Relaxed structures from a DFT study of interstitial O near the interface of amorphous ZrO2 on amorphous Al2O3

They can include metastable forms and reference structures, such as a clean host or a free molecule. Learned potentials proposed many of the starting structures, and made any amorphous part.

A periodic cell (Al52O159Zr40, charge +2), relaxed in r2SCAN:
251
Lattice="11 0 0 0 11 0 0 0 23.5601" pbc="T T T"
Al 3.313 7.123 0.024
O 0.688 4.52 0.086
Zr 0.013 6.567 0.121
Zr 4.619 2.283 0.407
Zr 1.091 9.471 0.355
O 9.615 3.109 0.503
O 3.731 5.398 0.525
O 2.289 0.164 0.567
O 7.045 7.206 0.564
Zr 8.099 1.783 0.782
O 10.044 8.3 1.006
Zr 7.983 8.9 1.001
Zr 4.452 10.009 0.977
O 1.641 7.541 1.286
O 4.352 7.76 1.414
O 8.546 10.932 1.426
O 7.443 4.934 1.589
O 0.892 2.02 1.684
O 6.269 9.784 1.738
Zr 5.359 5.758 1.863
O 4.317 1.074 1.973
O 4.996 3.671 2.016
Zr 10.863 3.787 2.042
O 10.171 5.852 2.057
O 0.742 9.785 2.373
O 6.932 1.618 2.537
O 3.333 9.86 2.672
Zr 2.089 0.587 2.765
O 1.689 4.613 2.877
Zr 10.472 8.092 3.016
Zr 2.98 7.91 3.109
O 8.486 8.905 3.093
Zr 8.266 5.304 3.406
O 3.917 6.127 3.369
O 6.639 6.627 3.393
Zr 7.362 10.787 3.37
O 9.498 3.5 3.51
Zr 5.183 2.353 3.583
O 0.973 5.303 3.881
O 1.136 6.806 3.852
O 3.276 1.631 4.101
O 7.013 3.877 4.245
O 9.012 0.567 4.295
O 9.382 6.915 4.381
O 0.984 0.723 4.472
O 6.123 9.578 4.499
O 4.522 3.892 4.745
Zr 7.446 7.909 4.906
O 0.078 8.876 4.876
Zr 8.378 2.416 5.039
Zr 2.959 5.124 4.958
O 3.421 8.349 5.021
O 6.477 1.413 5.083
O 1.895 3.478 5.632
Zr 10.467 10.745 5.558
O 7.543 5.96 5.762
O 8.684 9.335 5.782
Zr 2.343 1.412 5.985
Zr 5.953 4.657 6.046
Zr 4.723 9.398 6.137
O 4.135 0.377 6.239
Zr 10.797 7.174 6.167
O 10.064 1.927 6.267
O 10.191 5.168 6.297
O 1.587 6.036 6.289
O 4.135 5.842 6.496
O 7.723 3.408 6.72
O 6.453 8.281 6.662
O 1.31 10.838 6.78
O 4.858 3.213 7.216
Zr 0.735 4.123 7.217
Zr 5.725 1.365 7.462
O 1.015 8.122 7.54
O 7.777 0.764 7.575
Zr 8.522 5.204 7.615
Zr 7.806 9.653 7.607
O 9.937 10.478 7.611
O 9.377 7.242 7.736
O 1.592 2.325 7.878
Zr 2.76 6.936 7.877
O 3.71 8.754 7.945
O 5.802 10.318 7.919
O 6.455 5.234 8.021
Zr 9.536 1.599 8.254
O 10.001 3.715 8.425
Zr 0.749 9.917 8.524
O 1.476 5.391 8.614
O 3.964 0.972 8.835
Zr 5.082 4.171 9.063
O 6.173 2.364 9.241
O 4.12 6.023 9.441
O 0.033 0.779 9.529
O 8.404 9.266 9.495
O 8.604 5.557 9.633
Zr 4.318 10.035 9.555
Zr 2.252 1.779 9.794
O 3.197 3.641 9.811
O 2.209 10.434 9.873
Zr 9.501 7.424 9.962
O 8.93 2.151 10.132
O 2.285 7.392 10.146
O 5.816 8.489 10.14
O 0.059 8.743 10.096
Zr 2.091 5.32 10.56
O 0.813 3.671 10.652
Zr 9.613 4.02 10.659
O 5.846 10.939 10.673
O 5.614 4.023 11.092
O 10.701 6.056 11.106
Zr 4.556 7.231 11.073
Zr 5.674 1.868 11.161
Zr 7.299 9.61 11.208
O 3.738 1.576 11.423
O 3.693 9.057 11.44
Zr 10.204 0.83 11.494
O 8.488 7.851 11.626
Zr 1.582 8.942 11.596
O 1.318 1.419 11.77
O 8.225 0.334 11.953
O 8.274 4.434 12.176
O 3.264 5.959 12.189
O 6.219 6.54 12.206
O 10.196 2.704 12.299
Al 6.551 4.801 12.31
O 10.987 10.102 12.319
Al 0.911 3.14 12.385
Al 2.783 1.206 12.906
Al 10.804 6.27 12.89
O 6.515 2.123 12.976
O 1.165 7.453 13.01
Al 7.584 7.338 13.142
O 0.75 4.78 13.179
O 6.969 9.091 13.169
O 2.155 10.458 13.407
O 2.272 2.889 13.54
Al 8.143 1.333 13.554
O 9.142 6.303 13.694
O 4.311 0.62 13.78
Al 2.79 6.596 13.814
O 9.845 0.731 13.868
O 6.639 4.605 14.073
O 3.589 8.188 14.141
Al 0.36 10.674 14.081
Al 8.43 4.544 14.175
Al 5.653 1.519 14.425
Al 3.631 10.011 14.431
O 8.671 2.812 14.491
O 4.411 5.848 14.643
O 7.054 0.453 14.742
Al 1.566 4.09 14.835
Al 6.877 9.68 14.848
O 6.802 7.312 14.906
O 0.889 1.201 15.073
Al 10.257 2.122 15.1
O 1.977 5.835 15.242
Al 4.936 7.519 15.182
Al 5.407 4.59 15.322
O 10.847 9.633 15.402
O 10.859 3.844 15.463
O 5.209 9.482 15.453
O 5.232 2.777 15.605
O 8.252 9.17 15.83
O 3.133 10.846 15.939
O 8.448 5.207 15.971
Al 8.221 7.307 16.093
Al 2.214 1.354 16.221
O 2.417 3.202 16.164
O 9.995 7.074 16.386
O 9.686 1.22 16.514
Al 9.338 10.419 16.546
Al 10.269 5.194 16.601
Al 0.07 8.447 16.687
O 4.298 7.315 16.836
Al 2.315 6.263 16.984
O 5.855 4.886 17.064
Al 4.348 10.314 17.192
O 1.641 7.919 17.336
Al 5.529 2.382 17.377
O 7.267 2.856 17.547
Al 7.645 4.674 17.503
O 0.753 5.497 17.52
O 5.363 0.697 17.585
Al 8.541 1.669 17.744
O 7.342 7.146 17.659
O 10.352 9.681 17.816
O 8.037 10.993 17.796
O 2.501 1.555 17.931
Al 2.534 3.397 17.957
Al 5.595 7.604 17.984
O 9.599 4.39 18.11
O 3.201 5.168 18.092
O 5.501 9.316 18.184
O 2.96 10.085 18.378
O 4.413 3.152 18.607
Al 4.912 4.97 18.64
Al 6.819 10.298 18.827
Al 2.131 8.666 18.866
O 1.162 3.538 19.129
Al 0.161 5.039 19.186
O 7.607 5.125 19.248
O 9.133 2.07 19.329
Al 2.665 0.512 19.438
O 5.301 6.582 19.361
Al 7.983 6.987 19.439
Al 10.68 10.378 19.407
O 7.598 8.883 19.649
O 0.837 0.64 19.72
O 9.705 6.911 19.655
Al 8.806 3.853 19.763
O 0.692 9.005 19.848
O 3.05 7.922 20.148
O 1.103 6.249 20.152
O 6.678 0.438 20.273
Al 0.969 2.302 20.375
O 2.722 1.994 20.489
O 5.338 4.436 20.457
Al 3.954 3.212 20.562
Al 10.995 7.571 20.578
O 9.438 10.788 20.567
Al 8.246 1.282 20.7
O 10.252 4.263 20.714
O 3.734 10.638 20.749
Al 2.677 6.316 20.966
O 7.844 3.056 21.072
Al 5.706 6.097 21.167
O 7.243 6.99 21.172
O 2.963 4.537 21.318
Al 7.208 8.735 21.348
Al 5.253 0.308 21.431
Al 3.947 8.891 21.363
O 5.041 2.238 21.598
O 5.632 9.385 21.743
Al 6.358 3.482 21.816
O 4.311 6.968 21.936
O 0.403 2.406 22.086
O 0.056 8.093 22.296
Al 9.503 10.62 22.307
O 8.43 1.002 22.485
Al 10.318 3.869 22.487
O 6.35 5.083 22.597
O 1.938 6.368 22.639
O 8.359 9.293 22.574
O 9.38 5.504 22.923
O 3.088 8.934 23.039
Al 2.464 4.558 23.074
O 0.013 10.977 23.106
O 5.099 0.393 23.221
O 2.731 2.791 23.423
Al 1.258 1.557 23.477
O 6.566 2.728 23.495
Al 7.72 5.69 23.519

A periodic cell (Al52O159Zr40, charge +2), relaxed in r2SCAN:
251
Lattice="11 0 0 0 11 0 0 0 23.5601" pbc="T T T"
O 0.692 4.484 0.132
Al 3.265 7.098 0.054
Zr 0.018 6.532 0.157
Zr 4.61 2.247 0.407
Zr 1.114 9.439 0.357
O 2.34 0.13 0.547
O 9.595 3.08 0.499
O 3.714 5.376 0.526
O 7.08 7.23 0.523
Zr 8.111 1.79 0.798
Zr 4.5 9.917 0.944
O 10.088 8.261 1.055
Zr 8.053 8.878 1.055
O 1.676 7.519 1.251
O 4.391 7.729 1.359
O 8.564 10.931 1.445
O 7.437 4.961 1.561
O 0.845 1.898 1.662
O 6.308 9.77 1.734
Zr 5.344 5.789 1.837
O 4.34 1.071 2
O 5.003 3.676 1.984
Zr 10.995 3.746 2.125
O 10.191 5.827 2.112
O 0.801 9.764 2.358
O 6.972 1.642 2.61
O 3.429 9.822 2.638
Zr 2.224 0.578 2.706
O 1.602 4.311 3.04
Zr 10.653 8.053 3.054
O 8.486 8.931 3.14
Zr 2.966 7.931 3.225
Zr 8.312 5.317 3.332
O 3.914 6.151 3.339
O 6.652 6.662 3.39
Zr 7.381 10.772 3.358
Zr 5.179 2.439 3.577
O 9.482 3.54 3.552
O 1.253 7.056 3.888
O 3.261 1.78 4.069
O 6.959 3.934 4.227
O 8.991 0.647 4.308
O 9.37 6.93 4.4
O 0.877 0.8 4.465
O 6.076 9.589 4.476
Zr 2.619 5.004 4.554
O 1.914 10.743 4.616
O 4.415 3.983 4.681
Zr 7.432 7.92 4.877
Zr 8.335 2.492 5.027
O 10.864 8.945 4.965
O 6.446 1.498 5.204
O 3.455 8.332 5.195
O 1.792 3.409 5.647
Zr 10.298 10.741 5.616
O 7.486 5.998 5.793
O 8.509 9.53 5.793
Zr 2.417 1.442 5.967
Zr 5.813 4.755 5.977
O 1.518 5.927 6.123
Zr 10.8 7.123 6.072
Zr 4.777 9.473 6.134
O 4.194 0.472 6.307
O 10.017 1.954 6.309
O 10.113 5.138 6.307
O 4.119 5.894 6.473
O 7.621 3.437 6.739
O 6.444 8.317 6.685
O 1.248 0.015 6.908
O 4.813 3.259 7.192
Zr 0.698 4.117 7.194
Zr 5.823 1.464 7.395
O 1.021 8.139 7.403
Zr 2.832 6.96 7.538
Zr 8.429 5.207 7.571
O 7.827 0.763 7.695
O 9.338 7.26 7.737
Zr 7.802 9.631 7.67
O 9.951 10.4 7.66
O 5.825 10.389 7.948
O 1.599 2.382 7.961
O 6.358 5.341 8.029
O 3.664 8.824 7.962
Zr 9.601 1.573 8.283
Zr 0.879 9.912 8.434
O 9.969 3.724 8.463
O 1.458 5.523 8.512
O 4.04 1.049 8.977
Zr 5.018 4.245 9.005
O 6.194 2.511 9.213
O 3.868 6.247 9.434
Zr 4.352 10.054 9.537
O 0.055 0.704 9.571
O 8.52 5.557 9.639
O 8.565 9.278 9.58
Zr 2.253 1.787 9.815
O 3.16 3.742 9.799
Zr 9.421 7.326 9.941
O 2.242 10.464 9.907
O 1.633 7.704 10.1
O 0.335 8.401 10.129
O 5.922 8.498 10.106
O 8.965 2.115 10.166
Zr 2 5.355 10.435
O 0.83 3.678 10.642
Zr 9.591 4.007 10.647
O 5.834 10.94 10.786
Zr 5.614 1.91 11.064
O 5.537 4.151 11.058
O 10.675 6.005 11.089
Zr 4.738 7.184 11.06
Zr 7.365 9.642 11.233
O 3.715 8.915 11.322
Zr 10.216 0.883 11.504
O 3.706 1.708 11.487
O 8.522 7.837 11.65
O 1.306 1.45 11.821
Zr 1.654 9.029 11.827
O 8.251 0.347 11.969
O 3.133 6.178 12.045
O 8.264 4.414 12.159
O 6.287 6.525 12.226
O 10.208 2.766 12.305
Al 6.555 4.76 12.306
O 10.982 10.109 12.304
Al 0.921 3.199 12.397
O 6.475 2.16 12.899
Al 10.778 6.273 12.883
Al 2.772 1.284 12.954
O 1.081 7.505 13.07
O 0.769 4.83 13.189
Al 7.617 7.339 13.175
O 6.997 9.09 13.173
O 2.152 10.478 13.416
Al 8.12 1.37 13.525
O 2.26 2.942 13.575
O 9.138 6.283 13.693
O 4.264 0.66 13.824
Al 2.765 6.612 13.79
O 9.841 0.769 13.851
O 6.64 4.626 14.067
O 3.542 8.228 14.109
Al 0.321 10.712 14.106
Al 8.422 4.557 14.192
Al 5.63 1.579 14.387
O 8.646 2.824 14.481
O 4.402 5.893 14.546
Al 3.629 10.04 14.47
O 7.024 0.495 14.692
Al 6.869 9.729 14.835
Al 1.552 4.108 14.869
O 6.8 7.304 14.908
O 0.875 1.214 15.08
Al 10.231 2.141 15.107
O 1.991 5.846 15.248
Al 4.926 7.558 15.152
Al 5.393 4.649 15.298
O 5.201 9.49 15.406
O 10.823 9.646 15.401
O 5.199 2.851 15.542
O 10.832 3.862 15.453
O 8.229 9.193 15.821
O 8.431 5.215 15.976
O 3.063 10.8 15.965
Al 8.2 7.329 16.114
O 2.385 3.196 16.19
Al 2.192 1.343 16.251
O 9.975 7.091 16.382
O 9.637 1.222 16.503
Al 10.237 5.2 16.615
Al 9.316 10.423 16.564
Al 0.058 8.457 16.692
O 4.328 7.341 16.808
O 5.837 4.902 17.049
Al 2.268 6.259 17.001
Al 4.324 10.332 17.215
Al 5.487 2.431 17.315
O 1.629 7.924 17.335
O 5.286 0.757 17.41
O 7.234 2.854 17.508
Al 7.63 4.656 17.501
O 0.718 5.5 17.525
Al 8.49 1.658 17.745
O 7.344 7.169 17.677
O 10.342 9.69 17.82
O 8.009 10.973 17.805
O 2.474 1.541 17.953
Al 2.525 3.388 17.982
Al 5.597 7.627 17.986
O 9.572 4.37 18.103
O 3.185 5.184 18.087
O 5.527 9.355 18.185
O 2.955 10.072 18.403
O 4.391 3.164 18.584
Al 4.897 4.982 18.641
Al 2.114 8.653 18.882
Al 6.889 10.222 18.901
O 1.144 3.538 19.134
Al 0.13 5.039 19.208
O 7.588 5.106 19.241
O 9.093 2.056 19.32
O 5.309 6.592 19.355
Al 10.674 10.37 19.428
Al 2.653 0.498 19.466
Al 7.981 6.946 19.462
O 0.828 0.63 19.744
O 9.712 6.846 19.654
O 7.63 8.826 19.711
Al 8.79 3.834 19.774
O 0.665 8.98 19.85
O 1.105 6.235 20.147
O 3.042 7.901 20.143
O 6.672 0.412 20.271
Al 0.963 2.305 20.39
O 5.321 4.43 20.447
O 2.718 1.989 20.484
Al 3.95 3.203 20.573
Al 10.985 7.538 20.599
O 9.418 10.778 20.567
Al 8.232 1.273 20.716
O 10.237 4.229 20.727
O 3.735 10.618 20.758
Al 2.67 6.291 20.983
O 7.817 3.042 21.069
Al 5.687 6.075 21.177
O 7.25 6.935 21.198
O 2.951 4.509 21.326
Al 5.253 0.283 21.441
Al 7.22 8.677 21.421
Al 3.943 8.856 21.366
O 5.039 2.219 21.592
O 5.634 9.346 21.744
Al 6.347 3.462 21.84
O 4.29 6.935 21.925
O 0.405 2.391 22.093
O 0.04 8.052 22.308
Al 9.505 10.615 22.314
O 8.428 0.99 22.491
Al 10.31 3.838 22.531
O 6.326 5.065 22.606
O 1.915 6.323 22.636
O 8.384 9.276 22.603
O 9.388 5.489 22.928
O 3.081 8.898 23.015
Al 2.454 4.522 23.094
O 0.038 10.943 23.078
O 5.121 0.364 23.223
O 2.727 2.753 23.428
Al 1.239 1.504 23.479
O 6.556 2.705 23.504
Al 7.719 5.699 23.485

A periodic cell (Al52O159Zr40, charge +2), relaxed in r2SCAN:
251
Lattice="11 0 0 0 11 0 0 0 23.5601" pbc="T T T"
O 0.699 4.488 0.094
Zr 0.019 6.54 0.096
Al 3.261 7.114 0.054
Zr 1.13 9.446 0.334
Zr 4.597 2.229 0.391
O 7.101 7.311 0.413
O 9.618 3.082 0.451
O 3.692 5.391 0.536
O 2.345 0.133 0.55
Zr 8.131 1.837 0.815
Zr 4.495 9.958 0.993
O 10.097 8.229 1.081
Zr 8.087 8.882 1.103
O 1.637 7.548 1.195
O 7.456 5.016 1.435
O 4.392 7.734 1.381
O 8.559 10.966 1.464
O 0.835 1.874 1.632
Zr 5.364 5.72 1.794
O 6.307 9.779 1.772
O 4.412 1.059 1.989
O 4.996 3.649 1.954
Zr 0.018 3.745 2.083
O 10.277 5.813 2.064
O 0.79 9.788 2.345
Zr 2.069 0.53 2.74
O 7.109 1.742 2.749
O 3.385 9.856 2.692
Zr 10.861 7.894 3.021
O 1.616 4.202 3.062
Zr 8.341 5.366 3.195
O 8.512 9.003 3.192
O 6.751 6.736 3.262
Zr 3.191 7.897 3.253
O 9.378 3.542 3.35
O 4.108 6.085 3.402
Zr 7.424 10.788 3.354
Zr 5.115 2.39 3.577
O 1.537 6.904 3.683
O 3.285 1.518 4.131
O 6.895 4.049 4.146
O 9.447 6.882 4.302
O 0.966 0.676 4.454
O 8.922 0.592 4.58
Zr 2.572 5.064 4.554
O 6.192 9.665 4.564
O 4.334 3.882 4.673
Zr 7.443 7.917 4.832
Zr 8.18 2.566 4.863
O 0.163 8.841 4.853
O 6.313 1.578 5.214
O 3.558 8.354 5.2
Zr 10.521 10.645 5.501
O 1.846 3.449 5.677
O 10.15 2.901 5.768
O 7.425 6.043 5.787
Zr 5.727 4.758 5.923
O 8.894 9.027 5.909
Zr 2.334 1.452 5.973
O 1.365 5.995 6.056
Zr 10.466 7.345 6.237
Zr 4.806 9.504 6.237
O 4.145 0.47 6.439
O 3.994 5.86 6.397
O 10.601 1.73 6.494
O 10.005 5.392 6.528
O 7.533 3.468 6.651
O 6.499 8.371 6.688
O 1.435 10.773 6.767
Zr 0.586 4.13 7.087
O 4.801 3.274 7.197
Zr 5.834 1.48 7.399
O 7.887 0.729 7.548
Zr 2.714 6.936 7.482
O 0.889 8.115 7.495
Zr 8.291 5.176 7.608
O 10.052 10.419 7.594
Zr 7.924 9.535 7.684
O 9.081 7.42 7.921
O 1.714 2.35 7.978
O 6.253 5.408 7.991
O 3.635 8.804 7.964
O 5.888 10.391 8.014
Zr 9.569 1.492 8.359
O 9.901 3.615 8.426
Zr 0.938 9.93 8.449
O 1.425 5.488 8.479
Zr 4.983 4.252 8.99
O 4.196 1.127 9.122
O 6.287 2.57 9.176
O 3.821 6.251 9.405
O 0.039 0.634 9.59
O 8.59 9.393 9.644
Zr 4.393 10.055 9.551
O 8.523 5.518 9.652
Zr 2.292 1.818 9.829
O 3.156 3.772 9.831
O 2.31 10.534 9.868
Zr 9.394 7.334 10.004
O 1.604 7.728 10.103
O 5.924 8.492 10.115
O 8.959 2.053 10.204
O 0.316 8.445 10.167
Zr 1.971 5.366 10.404
O 0.813 3.674 10.639
Zr 9.584 3.972 10.64
O 5.794 10.919 10.895
Zr 5.587 1.912 10.996
O 5.534 4.165 11.027
Zr 4.718 7.163 11.034
O 10.664 6.007 11.098
O 3.698 8.897 11.305
Zr 7.342 9.655 11.271
Zr 10.222 0.845 11.54
O 3.704 1.786 11.54
O 8.472 7.832 11.671
O 1.301 1.44 11.826
Zr 1.651 8.993 11.871
O 8.251 0.331 12.005
O 3.108 6.187 12.039
O 8.264 4.398 12.149
O 6.261 6.511 12.224
O 10.2 2.748 12.306
Al 6.551 4.742 12.29
O 10.981 10.083 12.344
Al 0.909 3.192 12.398
O 6.458 2.161 12.861
Al 10.762 6.256 12.897
Al 2.764 1.288 12.967
O 1.064 7.489 13.099
O 0.744 4.816 13.201
Al 7.571 7.326 13.198
O 6.97 9.079 13.208
O 2.145 10.474 13.428
Al 8.106 1.382 13.521
O 2.23 2.932 13.594
O 9.118 6.276 13.694
O 4.246 0.659 13.844
Al 2.77 6.598 13.796
O 9.839 0.768 13.862
O 6.636 4.626 14.053
O 3.531 8.227 14.116
Al 0.317 10.706 14.132
Al 8.415 4.554 14.188
Al 5.616 1.599 14.354
O 8.639 2.825 14.483
Al 3.618 10.04 14.481
O 4.395 5.898 14.551
O 7.007 0.515 14.69
Al 6.855 9.756 14.85
Al 1.539 4.095 14.878
O 6.782 7.276 14.928
O 0.862 1.201 15.11
Al 10.218 2.132 15.122
Al 4.918 7.561 15.164
Al 5.397 4.66 15.29
O 1.988 5.833 15.252
O 5.192 9.489 15.426
O 10.808 9.636 15.416
O 5.195 2.867 15.521
O 10.823 3.849 15.468
O 8.21 9.191 15.825
O 8.424 5.209 15.976
O 3.045 10.779 15.977
Al 8.189 7.327 16.121
O 2.383 3.187 16.196
Al 2.192 1.33 16.261
O 9.966 7.085 16.383
O 9.607 1.208 16.508
Al 10.227 5.193 16.613
Al 9.306 10.408 16.573
Al 0.051 8.447 16.701
O 4.333 7.349 16.824
O 5.84 4.906 17.045
Al 2.257 6.25 17.002
Al 4.338 10.322 17.208
Al 5.476 2.432 17.29
O 1.628 7.918 17.333
O 5.271 0.763 17.365
O 7.222 2.845 17.505
Al 7.63 4.641 17.497
O 0.709 5.497 17.523
O 7.348 7.181 17.693
Al 8.462 1.635 17.754
O 10.33 9.675 17.831
O 8.004 10.946 17.833
O 2.476 1.534 17.96
Al 2.53 3.382 17.98
Al 5.604 7.634 17.998
O 9.565 4.359 18.098
O 3.185 5.187 18.09
O 5.545 9.361 18.208
O 2.974 10.065 18.404
O 4.389 3.162 18.571
Al 4.9 4.98 18.632
Al 2.127 8.65 18.873
Al 6.918 10.182 18.954
O 1.149 3.537 19.128
Al 0.128 5.035 19.203
O 7.587 5.101 19.237
O 9.074 2.052 19.321
O 5.323 6.589 19.365
Al 10.675 10.368 19.43
Al 2.663 0.489 19.464
Al 7.985 6.929 19.474
O 9.717 6.833 19.646
O 0.834 0.622 19.739
Al 8.787 3.827 19.766
O 7.633 8.782 19.776
O 0.677 8.979 19.837
O 1.107 6.233 20.138
O 3.051 7.898 20.138
O 6.682 0.409 20.283
Al 0.974 2.297 20.374
O 5.331 4.416 20.427
O 2.727 1.983 20.481
Al 3.96 3.194 20.56
Al 10.99 7.542 20.577
O 9.418 10.778 20.569
Al 8.235 1.278 20.732
O 10.24 4.226 20.704
O 3.738 10.611 20.761
Al 2.675 6.292 20.967
O 7.827 3.055 21.086
Al 5.669 6.058 21.169
O 2.969 4.512 21.315
O 7.276 6.875 21.254
Al 5.263 0.262 21.44
Al 3.954 8.851 21.368
Al 7.232 8.63 21.498
O 5.042 2.211 21.594
O 5.647 9.333 21.727
Al 6.345 3.45 21.849
O 4.294 6.939 21.927
O 0.412 2.389 22.069
O 0.029 8.075 22.279
Al 9.508 10.626 22.317
O 8.44 1.004 22.506
Al 10.317 3.838 22.496
O 6.259 5.051 22.617
O 1.925 6.334 22.615
O 8.401 9.294 22.64
O 9.392 5.499 22.875
O 3.1 8.908 23.022
Al 2.458 4.526 23.075
O 0.048 10.951 23.063
O 5.113 0.342 23.216
Al 7.701 5.785 23.338
O 2.719 2.756 23.415
Al 1.245 1.497 23.451
O 6.555 2.684 23.516
